{"formula": "A15 AuV3", "xc": "r2SCAN", "interband contribution to ε2 at 0.5 eV": 69, "interband contribution to ε2 at 0.75 eV": 60, "interband contribution to ε2 at 1 eV": 45, "interband contribution to ε2 at 1.25 eV": 44, "interband contribution to ε2 at 1.5 eV": 42, "interband contribution to ε2 at 2 eV": 32}